Relaxed structures from a DFT study of Ga on Ta's site at the 1/2⟨111⟩ 71° mixed dislocation in Ta (Im-3m)

They can include metastable forms and reference structures, such as a clean host or a free molecule. Learned potentials proposed many of the starting structures, and made any amorphous part.

The defect in the dipole's cell (GaTa413), relaxed in PBEsol with the first 222 atoms held:
414
Lattice="30.8487 0 -0.4737 1.2608 27.9065 0.4453 0 0 8.5265" pbc="T T T"
Ta 18.21 3.347 -0.18
Ta 26.488 3.178 -0.105
Ta 22.396 5.496 -0.124
Ta 30.56 5.538 -0.113
Ta 26.447 7.771 -0.126
Ta 18.468 7.927 -0.065
Ta 30.692 1.021 -0.037
Ta 14.782 10.532 0.032
Ta 7.152 10.682 0.148
Ta 10.999 13.112 0.087
Ta 7.092 15.407 0.147
Ta 3.541 8.005 0.234
Ta 10.897 8.396 0.165
Ta 4.018 3.467 0.433
Ta 8.194 5.916 0.442
Ta 8.321 1.388 0.553
Ta 16.731 1.161 0.71
Ta 12.544 3.618 0.685
Ta 20.988 3.244 0.791
Ta 25.112 5.465 0.83
Ta 16.938 5.655 0.817
Ta 29.119 7.811 0.797
Ta 29.246 3.231 0.864
Ta 21.11 7.844 0.857
Ta 17.312 10.373 0.935
Ta 13.34 8.198 1.018
Ta 13.573 13.009 0.996
Ta 13.613 17.757 0.997
Ta 9.647 20.142 1.04
Ta 5.534 22.376 1.026
Ta 13.698 22.417 1.038
Ta 9.606 24.735 1.019
Ta 5.402 26.893 0.951
Ta 6.077 8.172 1.098
Ta 9.707 10.812 1.052
Ta 5.829 12.969 1.112
Ta 9.69 15.467 1.05
Ta 5.74 17.719 1.105
Ta 13.751 26.983 1.077
Ta 2.086 10.318 1.183
Ta 2.459 5.63 1.303
Ta 2.677 1.157 1.415
Ta 6.875 3.611 1.431
Ta 11.108 1.388 1.567
Ta 15.388 3.482 1.689
Ta 11.217 5.923 1.664
Ta 23.741 3.183 1.763
Ta 27.831 5.48 1.782
Ta 19.676 5.563 1.765
Ta 23.771 7.785 1.788
Ta 15.867 8.04 1.885
Ta 8.526 8.387 1.937
Ta 8.203 26.988 1.936
Ta 12.26 10.707 1.957
Ta 8.401 13.1 2.016
Ta 12.291 15.434 1.957
Ta 8.356 17.796 2.011
Ta 12.322 20.127 1.968
Ta 8.263 22.433 1.974
Ta 12.353 24.729 1.994
Ta 4.626 10.489 2.079
Ta 16.543 26.885 2.065
Ta 0.925 7.888 2.187
Ta 1.184 3.33 2.306
Ta 5.258 5.752 2.266
Ta 5.515 1.293 2.397
Ta 9.711 3.66 2.478
Ta 13.907 1.295 2.568
Ta 26.488 3.178 2.737
Ta 18.21 3.347 2.662
Ta 22.396 5.496 2.718
Ta 30.56 5.538 2.73
Ta 14.147 5.773 2.69
Ta 26.447 7.771 2.716
Ta 30.692 1.021 2.806
Ta 18.468 7.927 2.778
Ta 14.782 10.532 2.874
Ta 10.998 13.112 2.929
Ta 10.988 17.809 2.925
Ta 10.982 22.448 2.926
Ta 6.848 24.683 2.892
Ta 10.978 27.022 2.926
Ta 10.897 8.396 3.007
Ta 7.152 10.682 2.99
Ta 7.092 15.407 2.989
Ta 6.974 20.103 2.959
Ta 3.541 8.005 3.076
Ta 4.018 3.467 3.275
Ta 8.194 5.916 3.284
Ta 8.321 1.388 3.396
Ta 12.544 3.618 3.527
Ta 16.731 1.161 3.552
Ta 20.988 3.244 3.633
Ta 29.119 7.81 3.639
Ta 29.246 3.231 3.706
Ta 25.112 5.465 3.672
Ta 16.938 5.655 3.659
Ta 21.11 7.844 3.699
Ta 17.312 10.373 3.777
Ta 13.573 13.009 3.838
Ta 13.613 17.757 3.839
Ta 5.402 26.893 3.793
Ta 6.078 8.172 3.94
Ta 13.341 8.199 3.86
Ta 9.707 10.812 3.894
Ta 9.69 15.466 3.893
Ta 5.74 17.719 3.947
Ta 9.647 20.142 3.882
Ta 5.534 22.376 3.869
Ta 13.698 22.417 3.88
Ta 9.606 24.735 3.861
Ta 13.751 26.983 3.919
Ta 2.086 10.318 4.026
Ta 5.829 12.969 3.954
Ta 2.459 5.63 4.145
Ta 2.677 1.157 4.257
Ta 6.875 3.611 4.273
Ta 11.108 1.388 4.409
Ta 15.388 3.482 4.531
Ta 11.216 5.923 4.506
Ta 23.74 3.183 4.605
Ta 27.831 5.48 4.624
Ta 19.676 5.563 4.607
Ta 23.771 7.785 4.63
Ta 15.867 8.04 4.727
Ta 8.527 8.387 4.779
Ta 12.26 10.707 4.799
Ta 12.291 15.434 4.799
Ta 12.322 20.127 4.81
Ta 8.263 22.433 4.816
Ta 12.353 24.729 4.836
Ta 8.203 26.988 4.778
Ta 4.626 10.489 4.921
Ta 8.401 13.1 4.858
Ta 8.356 17.796 4.853
Ta 16.543 26.885 4.907
Ta 0.925 7.888 5.029
Ta 1.184 3.33 5.148
Ta 5.258 5.752 5.108
Ta 5.515 1.293 5.239
Ta 9.711 3.66 5.32
Ta 13.907 1.295 5.41
Ta 18.21 3.347 5.504
Ta 14.147 5.773 5.532
Ta 30.692 1.021 5.648
Ta 26.488 3.178 5.58
Ta 22.396 5.496 5.561
Ta 30.56 5.538 5.572
Ta 26.447 7.771 5.558
Ta 18.468 7.927 5.62
Ta 14.782 10.532 5.716
Ta 6.848 24.683 5.734
Ta 10.897 8.396 5.849
Ta 7.152 10.682 5.833
Ta 10.999 13.113 5.771
Ta 7.092 15.407 5.831
Ta 10.988 17.809 5.767
Ta 6.974 20.103 5.801
Ta 10.982 22.448 5.768
Ta 10.978 27.022 5.768
Ta 3.541 8.005 5.918
Ta 4.018 3.467 6.117
Ta 8.194 5.916 6.127
Ta 8.321 1.388 6.238
Ta 16.731 1.161 6.394
Ta 12.544 3.618 6.369
Ta 20.988 3.244 6.476
Ta 29.246 3.231 6.548
Ta 25.112 5.465 6.514
Ta 16.938 5.655 6.501
Ta 21.11 7.843 6.541
Ta 29.119 7.811 6.482
Ta 17.312 10.373 6.619
Ta 5.402 26.893 6.635
Ta 13.341 8.198 6.702
Ta 9.707 10.812 6.736
Ta 13.573 13.009 6.68
Ta 9.69 15.467 6.735
Ta 13.613 17.757 6.681
Ta 9.647 20.142 6.724
Ta 5.534 22.376 6.711
Ta 13.698 22.417 6.722
Ta 9.606 24.735 6.703
Ta 6.077 8.172 6.782
Ta 5.829 12.969 6.796
Ta 5.74 17.719 6.789
Ta 13.751 26.983 6.761
Ta 2.086 10.318 6.868
Ta 2.459 5.63 6.987
Ta 2.677 1.157 7.099
Ta 6.875 3.611 7.115
Ta 11.108 1.388 7.251
Ta 11.217 5.923 7.347
Ta 23.741 3.183 7.447
Ta 15.388 3.482 7.373
Ta 19.676 5.563 7.45
Ta 27.831 5.48 7.467
Ta 23.771 7.785 7.473
Ta 15.867 8.04 7.57
Ta 8.527 8.387 7.621
Ta 12.26 10.707 7.641
Ta 12.291 15.434 7.642
Ta 8.203 26.988 7.62
Ta 8.401 13.1 7.7
Ta 8.356 17.796 7.695
Ta 12.322 20.127 7.653
Ta 8.263 22.433 7.659
Ta 12.353 24.729 7.678
Ta 16.543 26.885 7.75
Ta 4.626 10.49 7.763
Ta 0.925 7.888 7.871
Ta 1.184 3.33 7.99
Ta 5.258 5.752 7.95
Ta 5.515 1.293 8.081
Ta 9.712 3.66 8.162
Ta 13.907 1.295 8.252
Ta 14.147 5.772 8.374
Ta 10.988 17.809 8.61
Ta 6.974 20.103 8.643
Ta 10.982 22.448 8.611
Ta 6.848 24.683 8.577
Ta 10.978 27.022 8.611
Ta 22.344 0.922 -0.162
Ta 30.353 10.198 -0.191
Ta 30.254 14.961 -0.194
Ta 22.481 10.155 -0.083
Ta 26.403 12.45 -0.134
Ta 22.524 14.907 -0.082
Ta 18.66 12.713 -0.027
Ta 14.873 15.332 0.027
Ta 19.146 22.257 0.091
Ta 3.277 12.804 0.209
Ta 23.578 24.255 0.228
Ta 19.371 26.745 0.202
Ta 27.767 26.518 0.372
Ta 28.02 22.037 0.505
Ga 25.129 19.424 0.745
Ta 25.114 0.886 0.833
Ta 25.106 10.105 0.832
Ta 29.002 12.517 0.772
Ta 25.097 14.795 0.83
Ta 28.91 17.268 0.777
Ta 21.219 12.581 0.883
Ta 17.433 15.198 0.938
Ta 21.311 17.387 0.875
Ta 17.617 19.986 0.977
Ta 1.243 24.455 0.961
Ta 1.695 19.913 1.144
Ta 21.952 22.122 1.054
Ta 17.89 24.564 1.092
Ta 1.954 15.122 1.181
Ta 22.199 26.599 1.184
Ta 26.388 24.221 1.306
Ta 30.582 26.625 1.366
Ta 30.874 22.167 1.503
Ta 19.554 1.023 1.69
Ta 27.737 10.12 1.746
Ta 27.687 14.828 1.741
Ta 31.447 17.438 1.676
Ta 27.888 0.924 1.824
Ta 19.88 10.25 1.843
Ta 23.804 12.478 1.798
Ta 19.973 15.05 1.846
Ta 23.824 17.189 1.802
Ta 27.492 19.586 1.813
Ta 16.119 12.862 1.906
Ta 16.213 17.662 1.91
Ta 20.229 19.871 1.862
Ta 4.066 24.587 1.927
Ta 4.318 20.022 2.04
Ta 16.416 22.352 1.99
Ta 4.511 15.281 2.083
Ta 24.912 21.934 2.096
Ta 20.718 24.419 2.07
Ta 0.727 12.644 2.15
Ta 24.986 26.512 2.192
Ta 29.235 24.306 2.339
Ta 30.254 14.959 2.649
Ta 29.988 19.76 2.649
Ta 22.344 0.925 2.679
Ta 30.352 10.2 2.652
Ta 26.405 12.45 2.707
Ta 26.392 17.11 2.704
Ta 22.776 19.706 2.676
Ta 22.481 10.154 2.759
Ta 18.66 12.713 2.814
Ta 22.514 14.882 2.765
Ta 18.784 17.538 2.816
Ta 2.573 26.761 2.818
Ta 14.873 15.332 2.869
Ta 14.984 20.069 2.897
Ta 2.795 22.282 2.928
Ta 19.154 22.253 2.935
Ta 3.147 17.599 3.046
Ta 15.106 24.669 2.965
Ta 19.371 26.747 3.044
Ta 3.278 12.803 3.052
Ta 23.564 24.273 3.074
Ta 27.766 26.52 3.211
Ta 27.924 21.996 3.34
Ta 29.003 12.515 3.612
Ta 28.922 17.26 3.613
Ta 25.213 19.512 3.553
Ta 25.115 0.887 3.675
Ta 25.107 10.104 3.675
Ta 21.218 12.579 3.729
Ta 25.09 14.805 3.672
Ta 21.324 17.382 3.715
Ta 17.433 15.198 3.781
Ta 17.624 19.985 3.813
Ta 1.243 24.455 3.803
Ta 21.959 22.116 3.895
Ta 17.89 24.564 3.935
Ta 1.954 15.123 4.023
Ta 1.687 19.91 3.984
Ta 22.193 26.607 4.027
Ta 26.382 24.239 4.134
Ta 30.577 26.619 4.206
Ta 30.853 22.17 4.342
Ta 19.553 1.024 4.532
Ta 31.448 17.433 4.52
Ta 27.738 10.119 4.588
Ta 23.805 12.477 4.64
Ta 27.691 14.821 4.591
Ta 23.84 17.199 4.639
Ta 27.888 0.923 4.667
Ta 19.879 10.248 4.685
Ta 16.119 12.861 4.748
Ta 19.974 15.053 4.689
Ta 27.531 19.542 4.701
Ta 20.215 19.866 4.702
Ta 16.211 17.662 4.751
Ta 16.417 22.352 4.83
Ta 4.066 24.586 4.769
Ta 4.51 15.28 4.925
Ta 4.314 20.022 4.883
Ta 20.719 24.417 4.911
Ta 0.728 12.644 4.991
Ta 24.907 21.974 4.955
Ta 24.984 26.513 5.035
Ta 29.227 24.3 5.178
Ta 22.343 0.924 5.523
Ta 30.354 10.197 5.494
Ta 30.255 14.962 5.492
Ta 26.368 17.118 5.548
Ta 22.75 19.698 5.535
Ta 29.997 19.758 5.497
Ta 22.481 10.154 5.602
Ta 26.403 12.45 5.551
Ta 22.516 14.894 5.597
Ta 18.66 12.713 5.658
Ta 14.874 15.331 5.711
Ta 18.779 17.533 5.655
Ta 14.982 20.069 5.739
Ta 2.571 26.759 5.659
Ta 2.794 22.282 5.771
Ta 19.158 22.256 5.775
Ta 15.107 24.669 5.807
Ta 3.279 12.803 5.894
Ta 3.149 17.598 5.889
Ta 23.561 24.277 5.917
Ta 19.371 26.745 5.887
Ta 27.769 26.52 6.055
Ta 27.951 21.998 6.196
Ta 25.114 0.886 6.518
Ta 25.107 10.104 6.516
Ta 29.002 12.515 6.453
Ta 25.099 14.81 6.519
Ta 28.906 17.263 6.465
Ta 25.137 19.51 6.467
Ta 21.218 12.578 6.57
Ta 17.433 15.2 6.622
Ta 21.312 17.382 6.568
Ta 1.241 24.452 6.644
Ta 17.621 19.984 6.656
Ta 21.962 22.121 6.741
Ta 1.693 19.909 6.834
Ta 17.886 24.565 6.776
Ta 1.955 15.121 6.864
Ta 22.198 26.604 6.872
Ta 26.386 24.233 6.978
Ta 30.583 26.626 7.049
Ta 30.863 22.164 7.184
Ta 19.555 1.022 7.375
Ta 27.738 10.119 7.431
Ta 27.696 14.805 7.425
Ta 31.442 17.439 7.362
Ta 27.888 0.923 7.509
Ta 19.88 10.251 7.527
Ta 23.802 12.478 7.483
Ta 19.975 15.05 7.531
Ta 23.822 17.203 7.485
Ta 20.197 19.869 7.546
Ta 16.119 12.861 7.59
Ta 16.211 17.662 7.594
Ta 27.471 19.568 7.557
Ta 4.067 24.586 7.611
Ta 4.316 20.022 7.723
Ta 16.416 22.352 7.674
Ta 20.717 24.417 7.749
Ta 0.728 12.644 7.835
Ta 4.511 15.28 7.767
Ta 24.942 21.941 7.815
Ta 24.986 26.508 7.88
Ta 29.242 24.31 8.017
Ta 29.97 19.76 8.334
Ta 26.376 17.108 8.389
Ta 22.727 19.718 8.383
Ta 18.776 17.533 8.501
Ta 2.574 26.76 8.502
Ta 14.98 20.069 8.581
Ta 2.797 22.284 8.611
Ta 15.107 24.669 8.649
Ta 3.146 17.598 8.73

The defect in the dipole's cell (GaTa413), relaxed in PBEsol with the first 219 atoms held:
414
Lattice="30.8487 0 -0.4737 1.2608 27.9065 0.4453 0 0 8.5265" pbc="T T T"
Ta 18.21 3.347 -0.18
Ta 30.353 10.195 -0.191
Ta 26.488 3.178 -0.105
Ta 22.396 5.496 -0.124
Ta 30.56 5.538 -0.113
Ta 26.447 7.771 -0.126
Ta 18.468 7.927 -0.065
Ta 30.692 1.021 -0.037
Ta 14.782 10.532 0.032
Ta 7.152 10.682 0.148
Ta 10.999 13.112 0.087
Ta 7.092 15.407 0.147
Ta 3.541 8.005 0.234
Ta 10.897 8.396 0.165
Ta 3.28 12.8 0.208
Ta 4.018 3.467 0.433
Ta 8.194 5.916 0.442
Ta 8.321 1.388 0.553
Ta 12.544 3.618 0.685
Ta 20.988 3.244 0.791
Ta 25.112 5.465 0.83
Ta 16.938 5.655 0.817
Ta 29.119 7.811 0.797
Ta 29.246 3.231 0.864
Ta 21.11 7.844 0.857
Ta 13.34 8.198 1.018
Ta 9.647 20.142 1.04
Ta 5.534 22.376 1.026
Ta 9.606 24.735 1.019
Ta 5.402 26.893 0.951
Ta 6.077 8.172 1.098
Ta 9.707 10.812 1.052
Ta 5.829 12.969 1.112
Ta 9.69 15.467 1.05
Ta 5.74 17.719 1.105
Ta 13.751 26.983 1.077
Ta 2.086 10.318 1.183
Ta 2.459 5.63 1.303
Ta 2.677 1.157 1.415
Ta 6.875 3.611 1.431
Ta 11.108 1.388 1.567
Ta 15.388 3.482 1.689
Ta 11.217 5.923 1.664
Ta 23.741 3.183 1.763
Ta 27.831 5.48 1.782
Ta 19.676 5.563 1.765
Ta 23.771 7.785 1.788
Ta 15.867 8.04 1.885
Ta 8.526 8.387 1.937
Ta 4.061 24.584 1.924
Ta 8.203 26.988 1.936
Ta 12.26 10.707 1.957
Ta 8.401 13.1 2.016
Ta 8.356 17.796 2.011
Ta 4.319 20.026 2.043
Ta 8.263 22.433 1.974
Ta 12.353 24.729 1.994
Ta 4.626 10.489 2.079
Ta 4.515 15.278 2.082
Ta 0.925 7.888 2.187
Ta 1.184 3.33 2.306
Ta 5.258 5.752 2.266
Ta 5.515 1.293 2.397
Ta 9.711 3.66 2.478
Ta 13.907 1.295 2.568
Ta 26.488 3.178 2.737
Ta 18.21 3.347 2.662
Ta 22.396 5.496 2.718
Ta 30.56 5.538 2.73
Ta 14.147 5.773 2.69
Ta 26.447 7.771 2.716
Ta 30.353 10.195 2.651
Ta 30.692 1.021 2.806
Ta 18.468 7.927 2.778
Ta 2.568 26.757 2.815
Ta 14.782 10.532 2.874
Ta 10.998 13.112 2.929
Ta 10.988 17.809 2.925
Ta 10.982 22.448 2.926
Ta 6.848 24.683 2.892
Ta 10.978 27.022 2.926
Ta 10.897 8.396 3.007
Ta 7.152 10.682 2.99
Ta 7.092 15.407 2.989
Ta 3.157 17.596 3.046
Ta 6.974 20.103 2.959
Ta 3.541 8.005 3.076
Ta 3.28 12.8 3.051
Ta 4.018 3.467 3.275
Ta 8.194 5.916 3.284
Ta 8.321 1.388 3.396
Ta 12.544 3.618 3.527
Ta 20.988 3.244 3.633
Ta 29.119 7.81 3.639
Ta 29.246 3.231 3.706
Ta 25.112 5.465 3.672
Ta 16.938 5.655 3.659
Ta 21.11 7.844 3.699
Ta 5.402 26.893 3.793
Ta 6.078 8.172 3.94
Ta 13.341 8.199 3.86
Ta 9.707 10.812 3.894
Ta 9.69 15.466 3.893
Ta 5.74 17.719 3.947
Ta 9.647 20.142 3.882
Ta 5.534 22.376 3.869
Ta 9.606 24.735 3.861
Ta 13.751 26.983 3.919
Ta 2.086 10.318 4.026
Ta 5.829 12.969 3.954
Ta 2.459 5.63 4.145
Ta 2.677 1.157 4.257
Ta 6.875 3.611 4.273
Ta 11.108 1.388 4.409
Ta 15.388 3.482 4.531
Ta 11.216 5.923 4.506
Ta 23.74 3.183 4.605
Ta 27.831 5.48 4.624
Ta 19.676 5.563 4.607
Ta 23.771 7.785 4.63
Ta 15.867 8.04 4.727
Ta 8.527 8.387 4.779
Ta 12.26 10.707 4.799
Ta 8.263 22.433 4.816
Ta 4.061 24.584 4.767
Ta 12.353 24.729 4.836
Ta 8.203 26.988 4.778
Ta 4.626 10.489 4.921
Ta 8.401 13.1 4.858
Ta 4.515 15.278 4.924
Ta 8.356 17.796 4.853
Ta 4.319 20.026 4.885
Ta 0.925 7.888 5.029
Ta 1.184 3.33 5.148
Ta 5.258 5.752 5.108
Ta 5.515 1.293 5.239
Ta 9.711 3.66 5.32
Ta 13.907 1.295 5.41
Ta 18.21 3.347 5.504
Ta 14.147 5.773 5.532
Ta 30.353 10.195 5.493
Ta 30.692 1.021 5.648
Ta 26.488 3.178 5.58
Ta 22.396 5.496 5.561
Ta 30.56 5.538 5.572
Ta 26.447 7.771 5.558
Ta 18.468 7.927 5.62
Ta 14.782 10.532 5.716
Ta 6.848 24.683 5.734
Ta 2.568 26.757 5.657
Ta 10.897 8.396 5.849
Ta 7.152 10.682 5.833
Ta 10.999 13.113 5.771
Ta 7.092 15.407 5.831
Ta 10.988 17.809 5.767
Ta 6.974 20.103 5.801
Ta 10.982 22.448 5.768
Ta 10.978 27.022 5.768
Ta 3.541 8.005 5.918
Ta 3.28 12.8 5.893
Ta 3.157 17.596 5.889
Ta 4.018 3.467 6.117
Ta 8.194 5.916 6.127
Ta 8.321 1.388 6.238
Ta 12.544 3.618 6.369
Ta 20.988 3.244 6.476
Ta 29.246 3.231 6.548
Ta 25.112 5.465 6.514
Ta 16.938 5.655 6.501
Ta 21.11 7.843 6.541
Ta 29.119 7.811 6.482
Ta 5.402 26.893 6.635
Ta 13.341 8.198 6.702
Ta 9.707 10.812 6.736
Ta 9.69 15.467 6.735
Ta 9.647 20.142 6.724
Ta 5.534 22.376 6.711
Ta 9.606 24.735 6.703
Ta 6.077 8.172 6.782
Ta 5.829 12.969 6.796
Ta 5.74 17.719 6.789
Ta 13.751 26.983 6.761
Ta 2.086 10.318 6.868
Ta 2.459 5.63 6.987
Ta 2.677 1.157 7.099
Ta 6.875 3.611 7.115
Ta 11.108 1.388 7.251
Ta 11.217 5.923 7.347
Ta 23.741 3.183 7.447
Ta 15.388 3.482 7.373
Ta 19.676 5.563 7.45
Ta 27.831 5.48 7.467
Ta 23.771 7.785 7.473
Ta 15.867 8.04 7.57
Ta 8.527 8.387 7.621
Ta 12.26 10.707 7.641
Ta 4.061 24.584 7.609
Ta 8.203 26.988 7.62
Ta 8.401 13.1 7.7
Ta 8.356 17.796 7.695
Ta 4.319 20.026 7.727
Ta 8.263 22.433 7.659
Ta 12.353 24.729 7.678
Ta 4.626 10.49 7.763
Ta 4.515 15.278 7.767
Ta 0.925 7.888 7.871
Ta 1.184 3.33 7.99
Ta 5.258 5.752 7.95
Ta 5.515 1.293 8.081
Ta 9.712 3.66 8.162
Ta 13.907 1.295 8.252
Ta 14.147 5.772 8.374
Ta 2.568 26.757 8.5
Ta 10.988 17.809 8.61
Ta 6.974 20.103 8.643
Ta 10.982 22.448 8.611
Ta 6.848 24.683 8.577
Ta 10.978 27.022 8.611
Ta 3.157 17.596 8.731
Ta 22.34 0.923 -0.152
Ta 30.248 14.972 -0.195
Ta 22.485 10.149 -0.087
Ta 26.41 12.462 -0.135
Ta 22.514 14.86 -0.093
Ta 18.654 12.701 -0.033
Ta 19.218 22.221 0.084
Ta 19.397 26.718 0.204
Ta 23.595 24.266 0.297
Ta 27.788 26.545 0.381
Ta 28.023 22.041 0.533
Ta 16.741 1.149 0.707
Ta 25.112 0.896 0.84
Ta 25.111 10.105 0.831
Ta 29.004 12.527 0.771
Ta 25.1 14.806 0.822
Ta 28.893 17.28 0.771
Ta 24.976 19.56 0.833
Ta 17.31 10.367 0.935
Ta 21.219 12.558 0.88
Ta 17.411 15.185 0.93
Ta 21.266 17.32 0.866
Ta 17.612 19.983 0.942
Ta 13.569 13.009 0.995
Ta 13.604 17.761 0.99
Ta 13.704 22.427 1.035
Ta 1.255 24.454 0.965
Ta 1.685 19.904 1.142
Ta 22.128 22.013 1.075
Ta 17.937 24.537 1.093
Ta 1.953 15.126 1.181
Ta 22.199 26.587 1.203
Ta 26.438 24.274 1.332
Ta 30.597 26.634 1.369
Ta 30.871 22.162 1.507
Ta 19.554 1.018 1.695
Ta 27.74 10.126 1.745
Ta 27.683 14.848 1.745
Ta 31.436 17.448 1.678
Ta 27.891 0.933 1.827
Ta 19.879 10.241 1.842
Ta 23.81 12.469 1.795
Ta 19.95 15.006 1.843
Ta 23.822 17.143 1.79
Ta 27.444 19.595 1.804
Ta 20.18 19.832 1.791
Ta 16.11 12.855 1.902
Ta 16.197 17.662 1.897
Ta 12.285 15.435 1.954
Ta 12.323 20.132 1.963
Ta 16.435 22.353 1.98
Ta 20.773 24.374 2.08
Ta 16.567 26.874 2.065
Ta 0.726 12.648 2.151
Ta 24.986 26.527 2.217
Ta 25.074 22.011 2.257
Ta 29.272 24.329 2.357
Ta 30.249 14.973 2.647
Ta 22.68 19.608 2.587
Ta 29.946 19.765 2.633
Ta 22.34 0.927 2.691
Ta 26.413 12.46 2.706
Ta 26.356 17.163 2.71
Ta 22.486 10.148 2.756
Ta 18.653 12.699 2.812
Ta 22.508 14.869 2.751
Ta 18.756 17.514 2.793
Ta 14.863 15.331 2.865
Ta 14.979 20.081 2.885
Ta 19.21 22.228 2.927
Ta 2.795 22.274 2.93
Ta 15.127 24.667 2.963
Ta 19.392 26.726 3.045
Ta 23.586 24.283 3.126
Ta 27.784 26.542 3.222
Ta 28.005 22.041 3.375
Ta 16.74 1.152 3.549
Ta 29.005 12.526 3.612
Ta 28.902 17.273 3.614
Ta 25.111 0.895 3.683
Ta 25.113 10.104 3.673
Ta 21.221 12.558 3.721
Ta 25.101 14.805 3.673
Ta 21.275 17.32 3.706
Ta 25.051 19.536 3.695
Ta 17.31 10.366 3.777
Ta 13.568 13.008 3.836
Ta 17.414 15.19 3.772
Ta 13.603 17.761 3.832
Ta 17.605 19.982 3.788
Ta 1.254 24.452 3.807
Ta 22.074 22.059 3.922
Ta 13.703 22.427 3.875
Ta 17.932 24.541 3.934
Ta 1.953 15.126 4.024
Ta 1.68 19.905 3.983
Ta 22.195 26.591 4.044
Ta 26.429 24.269 4.17
Ta 30.594 26.631 4.211
Ta 30.868 22.162 4.349
Ta 19.553 1.017 4.538
Ta 31.44 17.445 4.522
Ta 27.742 10.124 4.587
Ta 23.808 12.47 4.638
Ta 27.685 14.851 4.589
Ta 23.799 17.169 4.625
Ta 20.187 19.832 4.649
Ta 27.891 0.931 4.668
Ta 19.879 10.241 4.684
Ta 16.111 12.856 4.745
Ta 19.951 15.012 4.676
Ta 16.194 17.659 4.736
Ta 27.476 19.584 4.655
Ta 12.286 15.433 4.796
Ta 12.319 20.132 4.806
Ta 16.433 22.357 4.822
Ta 20.759 24.386 4.918
Ta 16.565 26.876 4.909
Ta 0.726 12.647 4.994
Ta 25.038 22.008 5.102
Ta 24.984 26.523 5.059
Ta 29.269 24.324 5.2
Ta 22.34 0.924 5.533
Ta 26.41 12.461 5.546
Ta 30.248 14.972 5.49
Ta 22.645 19.621 5.48
Ta 29.962 19.763 5.484
Ta 22.486 10.148 5.598
Ta 22.515 14.878 5.598
Ta 26.34 17.159 5.559
Ta 18.749 17.518 5.647
Ta 18.653 12.697 5.654
Ta 14.863 15.332 5.706
Ta 14.974 20.08 5.725
Ta 19.201 22.231 5.774
Ta 2.795 22.274 5.771
Ta 15.123 24.668 5.805
Ta 19.392 26.726 5.889
Ta 23.578 24.275 5.968
Ta 27.785 26.543 6.064
Ta 28.01 22.032 6.218
Ta 16.742 1.149 6.392
Ta 25.112 0.895 6.525
Ta 25.113 10.105 6.516
Ta 29.003 12.526 6.456
Ta 25.106 14.792 6.51
Ta 21.265 17.331 6.548
Ta 28.893 17.28 6.458
Ta 17.31 10.368 6.619
Ta 21.217 12.559 6.565
Ta 17.415 15.185 6.614
Ta 25.006 19.54 6.553
Ta 17.579 19.984 6.628
Ta 1.255 24.452 6.648
Ta 13.569 13.008 6.679
Ta 13.603 17.762 6.675
Ta 13.702 22.427 6.719
Ta 1.685 19.904 6.825
Ta 22.069 22.033 6.768
Ta 17.932 24.539 6.775
Ta 1.953 15.126 6.865
Ta 22.197 26.584 6.889
Ta 26.44 24.267 7.014
Ta 30.596 26.632 7.053
Ta 30.871 22.164 7.191
Ta 19.554 1.014 7.38
Ta 27.741 10.124 7.429
Ta 27.683 14.85 7.431
Ta 31.435 17.446 7.363
Ta 27.891 0.931 7.51
Ta 19.879 10.241 7.526
Ta 23.807 12.468 7.478
Ta 19.959 15.029 7.525
Ta 23.794 17.151 7.468
Ta 27.437 19.589 7.502
Ta 20.146 19.838 7.476
Ta 16.112 12.856 7.587
Ta 12.285 15.434 7.638
Ta 16.191 17.658 7.582
Ta 12.317 20.133 7.647
Ta 16.428 22.357 7.666
Ta 0.725 12.648 7.836
Ta 20.782 24.36 7.762
Ta 16.566 26.873 7.751
Ta 25.129 22.03 7.944
Ta 24.986 26.52 7.903
Ta 29.275 24.328 8.042
Ga 22.604 19.56 8.261
Ta 29.954 19.767 8.322
Ta 26.332 17.165 8.397
Ta 14.862 15.331 8.549
Ta 18.746 17.519 8.48
Ta 14.973 20.081 8.575
Ta 2.797 22.275 8.614
Ta 15.126 24.667 8.648
